At the LDA level, the (001) facet of Au<sub>2</sub>Mn [I4/mmm] (17.4 Å thin film) shows a N(E) within ~0.2 eV of E<sub>F</sub> of 0.432 states/eV per atom, a DOS spin polarization near E<sub>F</sub> of -36.32 % and a largest on-site spin moment of 3.779 Bohr magnetons.

According to PBEsol, the (11-20) facet of Bi<sub>2</sub>NiPd [P-3m1] (4.3 Å thin film) has a N(E) within ~0.2 eV of E<sub>F</sub> of 0.541 states/eV per atom.

According to r2SCAN, a (0001) thin film of Si<sub>2</sub>W (thickness ≈ 9 Å, Cu substituted for the outermost Si) has a N(E) within ~0.2 eV of E<sub>F</sub> of 0.671 states/eV per atom.

At the RPBE level, a (10-10) film of MoC (about 8 Å thick) shows a N(E) within ~0.2 eV of E<sub>F</sub> of 0.398 states/eV per atom.

According to PBEsol, the (100) facet of ordered W<sub>0.5</sub>Mo<sub>0.5</sub> [Cmmm] (6.3 Å thin film) has a N(E) within ~0.2 eV of E<sub>F</sub> of 1.279 states/eV per atom.

At the PBEsol level, the (11-20) facet of MoNaO<sub>2</sub> [R-3m] (4.2 Å thin film) shows a N(E) within ~0.2 eV of E<sub>F</sub> of 0.614 states/eV per atom.

At the PBEsol level, the (100) facet of Ni<sub>4</sub>VZr [C2/m] (15.5 Å thin film) shows a N(E) within ~0.2 eV of E<sub>F</sub> of 0.744 states/eV per atom.

According to PBEsol, the (001) facet of beta-Co (8.7 Å thin film) has a N(E) within ~0.2 eV of E<sub>F</sub> of 1.163 states/eV per atom, a DOS spin polarization near E<sub>F</sub> of -74.47 % and a largest on-site spin moment of 1.887 Bohr magnetons.